r2SCAN+DMFT at 600 K, paramagnetic, with an assumed rate for phonons run on Ruddlesden–Popper Sr₃V₂O₇, double counting: following, bands: r2scan, kelvin: 600 (remark: with mostly assumed scattering) finished: ρ_DMFT(600 K) = 150 μΩ cm
DFT-r2SCAN run on YTa₇O₁₉ (yttrium heptatantalate) [P-6c2], temperature: 300 finished: four-phonon (4ph) share of scattering among the phonons responsible for heat transport at 300 K from the Peierls–Boltzmann equation in r2SCAN = 18.8 %, phonon MFP at 50% of cumulative κ_L at 300 K from the Boltzmann transport equation with r2SCAN = 11.9 nm
DFT-r2SCAN run on Nb₃C₂N(01-12) slab [P-3m1] finished: E_vac − E_F = 3.5 eV
r2SCAN+U run on KNi2CoO6 [C2/c], (001) surface, no spin finished: surface energy γ = 0.4 J/m²
DFT-r2SCAN run on Ga4Hf5O16 [C2/m] finished: formation energy from the elements = -3.1 eV per atom
DFT-PBEsol run on Ni2InGa [Pmm2], compare: mixture finished: V_0 (PBEsol) = 15.36 Å3/atom, PBEsol formation enthalpy ΔH_f at 0 K = -0.278 eV per atom
HSE06 with spin-orbit coupling where it matters, averaged at 300 K run on TiSn₃O₆ [R3] finished: ⟨m_h*⟩ (HSE06) = 0.51 m_0
DFT-r2SCAN run on Hg3Ga2S2Cl4 [C2/m], (010) surface finished: surface energy γ = 0.1 J/m²
DFT-r2SCAN run on PdAgAu₂ [P4/mmm] finished: formation energy from the elements = -0.1 eV per atom
r2SCAN+U run on TiVO₃(10-14) slab [R-3] finished: ionization energy = 4.4 eV
r2SCAN with the coupling to phonons run on SrCa3Al3Si5 [P3m1] finished: electronic specific heat coefficient γ calculated with r2SCAN = 17.59 mJ/(mol K²)
DFT-HSE06 run on Be₇C₂N₂ [P-4m2] finished: formation energy from the elements = -0.6 eV per atom
DFT-r2SCAN run on ZnAl₅As₆ [P31m] finished: formation energy from the elements = -0.5 eV per atom
DFT-HSE06 run on CuNb3O8 [P-1], temperature: 300 finished: lattice part of the thermal conductivity parallel to c at 300 K (Boltzmann transport theory, HSE06 hybrid DFT) = 3.36 W/m-K
DFT-r2SCAN run on NaPb₂IO₆ [Pa-3] finished: K_0 = 56 GPa
r2SCAN+rVV10 run on Y₂ZnGaSiAsO₂ [R3m] finished: calculated direct band gap = 0.55 eV
r2SCAN+rVV10 run on Ag₆Sn₃Ge₃Si₄P₁₂ [Cm] finished: formation energy from the elements = -0.1 eV per atom
r2SCAN+D4 run on PtO₂ (platinum(IV) oxide) [R-3m] finished: calculated density = 10.47 g/cm^3, ΔE vs. competing phases = 68 meV atom⁻¹ [expt.: PtO2 (P-3m1): density = 10.2 g/cm³]
r2SCAN's bands fitted to HSE06's (with spin-orbit coupling) run on WMoO₆ [R3], temperature: 900, bands: hse06, carriers: electrons, doping: 19 finished: band-gap energy of the bands employed, from HSE06 with spin-orbit coupling (SOC) = 3.25 eV
DFT-r2SCAN run on Ca₂Pd₂Zn [Immm], spin-orbit: if heavy finished: phonon-limited resistivity at 300 K along the most conductive direction (r2SCAN, with any spin-orbit correction) = 6.34 μΩ cm, resistivity anisotropy ρ_max/ρ_min (r2SCAN, with any spin-orbit correction) = 1.92, phonon-limited resistivity at 77 K from the Ziman formula (r2SCAN, including any spin-orbit correction) = 1.69 μΩ cm, temperature coefficient of the phonon-limited resistivity at 300 K (r2SCAN, with any spin-orbit correction) = 0.351 % per K, Drude relaxation time at 300 K = 19.7 fs, r2SCAN plasma frequency = 5.22 eV
DFT-r2SCAN run on LuPd₃Se₄ [Pm-3n] finished: V/N = 21 Å3/atom
DFT-r2SCAN run on Be₄AlPSe₄(310) slab [Cmc2₁] finished: surface energy γ = 0.5 J/m²
r2SCAN+rVV10 run on Pt₅Te₆ [R-3m] finished: G = 32 GPa, modulus of elasticity = 82 GPa
isotropic Eliashberg theory in PBEsol run on W₂Tc₅Ge₂ [I4/mmm] finished: isotropic Eliashberg T_c = 7.5 K
DFT-r2SCAN run on La₄Y₂O₉ [C2/m] finished: calculated density = 6.10 g/cm^3, E_coh = 7.03 eV per atom
SCAN run on La₂RuIrO₇ [Imma] finished: net magnetic moment μ = 0.0 μB per atom
DFT-PBEsol run on V₆ON₅ [P-62m] finished: calculated density = 6.48 g/cm^3, ΔE vs. competing phases = 12 meV atom⁻¹, density of states at the Fermi level = 0.22 per eV per atom
strained cells' levels (r2SCAN, without spin-orbit coupling) run on Ge₅Te₄Se [R3m], temperature: 600, bands: hse06, carriers: electrons, doping: 19 finished: electron deformation potential = 2.8 eV
DFT-r2SCAN run on TcSi [P-6m2] finished: net magnetic moment μ = 0.0 μB per atom
r2SCAN, at 0 K, by one route run on Sr₃Pb₂Ti₆SnO₁₈ [P3m1] finished: spontaneous polarization P_s = 62.9 μC cm⁻²
r2SCAN+rVV10 run on RbGeI3 [Pna21] finished: K_0 = 13 GPa
r2SCAN+rVV10 run on MgSc₂S₃ [Immm] finished: net magnetic moment μ = 0.0 μB per atom